crystal & system & method & remark & result \\
\hline
amorphous InGaZnO4 (cooled at 270 K/ps) & In atom (with a share of the trapped electrons; neighbours O at 2.10, 2.14, 2.27, 2.28 and 2.35 Å; nearest metal Ga at 3.02 Å; 2.06 Å from the defect) at an O vacancy (charge 0; the missing O was bonded to 2 In and 1 Ga; nearest metals In at 1.7 Å, In at 2.1 Å, Ga at 2.4 Å, Ga at 3.1 Å and Ga at 3.4 Å) & HSE06 on r2SCAN geometries & such values missed their lab check, which had only other elements; a learned potential made the glass; the structure isn't a minimum in HSE06; the sign means little, as η is near 1 & QCC C_Q for In-115 -239 MHz; quadrupolar asymmetry parameter η$_{Q}$ 0.87 \\
gas-phase dissociation c-C3F6O → C3F5O (SMILES FC(F)(F)[C]1OC1(F)F) + F & parent molecule: hexafluoropropylene oxide & CCSD(T)//ωB97X-D3(BJ) & not checked against measurements & bond dissociation energy D_0 5.05 eV \\